Computed values

At the GLLB-SC level, Mg2SnSiN4 (#82) shows a computed maximum gap around the Fermi energy of 3.977 eV and a computed electronic gap between occupied and empty levels of 3.977 eV.